O vacancy near the Si(001)/SiO2 boundary (model no. 3), 0.3 Å into the Si from interface 1 by HISS (remark: one site in one model; shallow levels aren't counted) → q for all EF within the Si band gap 0.00 e
a Si vacancy with added 4 H near the interface of HfO2/SiO2 on Si(001), 3.0 Å into the Si from interface 1, the upper (001) face of Si against SiO2 by HISS (remark: one site in one model; shallow levels aren't counted) → q for all EF within the Si band gap 0.00 e